Q: What does DFT-PBE give for orthorhombic B5N2P3 (Imm2)?
A: The ΔHf is -0.34 eV/atom.

Task: estimate the PW91 result for monoclinic InSbGaAl2As5 (Cm) (remark: doubtful: it includes the strain energy of another functional's geometry).
Answer: ΔHf -0.21 eV/atom

Q: What does optB88-vdW give for orthorhombic RuIr2NiSi8 (Cmmm) (remark: doubtful: it includes the strain energy of another functional's geometry)?
A: The ΔHf is -0.29 eV/atom.

Q: What does DFT (LDA) give for rhombohedral Ga2AlInO6 (R3) (remark: doubtful: it includes the strain energy of another functional's geometry)?
A: The ΔHf is -2.42 eV/atom.

Q: What does PBE+D3 give for tetragonal ordered AlP0.5As0.5 (P-4m2) (remark: doubtful: it includes the strain energy of another functional's geometry)?
A: The ΔHf is -0.55 eV/atom.

Task: estimate the SevenNet-l3i5 (machine-learned potential) result for monoclinic In4SnGeSi2O14 (Cm).
Answer: ΔHf -1.89 eV/atom

Task: estimate the RPBE result for spinel Sc2ZnS4 (remark: doubtful: it includes the strain energy of another functional's geometry).
Answer: ΔHf -1.52 eV/atom

Task: estimate the WC result for monoclinic TaNSe (P21/c) (remark: doubtful: it includes the strain energy of another functional's geometry).
Answer: ΔHf -0.82 eV/atom